Simulation summary

| Crystal | Space group | System | Functional | Result | experimental value |
|---|---|---|---|---|---|
| HCl8As | P-1, no. 2 | - | r2SCAN+rVV10 | E_f -0.5 eV/atom | - |
| vacancy-ordered double perovskite cesium hexaiodotellurate(IV) | - | - | r2SCANh | computed Eg (direct) 2.31 eV; calculated density 4.58 g cm⁻³ | density 4.7 g/cm³ (cubic) |
| Ta3BeB5 | R32 | - | r2SCAN | average volume per atom 9 Å3/atom | - |
| Mn5Li6O12 | C2/m, no. 12 | - | r2SCAN+U | calculated density 3.85 g cm⁻³ | - |
| SbBrCl8 | C2, no. 5 | - | r2SCAN+D4 | E_f -0.5 eV/atom | - |
| Ni2PbF6 | R32, no. 155 | - | r2SCAN | average volume per atom 14 Å3/atom | - |
| Be3Zn2Si5N10 | P1, no. 1 | - | r2SCAN | calculated density 3.99 g cm⁻³; E_compound − E_competing phases 49 meV per atom; cohesion energy 5.46 eV/atom | - |
| TiRb2N2 | Ibam, no. 72 | - | HSE06 | computed energy gap 2.5 eV | - |
| B2 AlCe | - | - | r2SCAN | magnitude of the spin polarization at the Fermi level 11 % | - |
| LuSc3N4 | Pm-3m | start: HSE06 | GW (G0W0 from HSE06) | computed energy gap 1.2 eV | - |
| Al2TeS2 | I4_1md, no. 109 | - | HSE06 | computed Eg (direct) 3.64 eV | - |
| Al4(PO4)3(OH)3 | C2/c | - | r2SCAN | clamped-ion permittivity ε∞ computed with the r2SCAN functional 2.63 | - |
| Ti2Al | Cmmm | - | r2SCAN | computed energy gap 0.0 eV | - |
| FeTlCl4 | Pmn2_1, no. 31 | - | PBE | magnetization M 0.0 Bohr magnetons per atom | - |
| Rb2Y2SnSe5 | P21/m | - | HSE06 | computed Eg (direct) 1.50 eV | - |
| bismuth(III) chloride | Pnma, no. 62 | - | PBEsol, on the structure from r2SCAN+D4 | optical dielectric constant ε∞ (PBEsol) 4.96 | - |